Simulation summary

| Crystal | Space group | System | Theory | Remark | Equilibrium activation energy of diffusion by Pd vacancies, from its most stable site (Pd-rich) [eV] | Equilibrium activation energy of diffusion by Pd vacancies, from its most stable site (Si-rich) [eV] |
|---|---|---|---|---|---|---|
| Pd2Si | P-62m | solute Y atoms, rich limits set by the pure elements or spontaneous vacancies, ignoring other compounds | PBEsol on r²SCAN geometries | the same calculation in r2SCAN missed its lab check | 4.10 | 1.76 |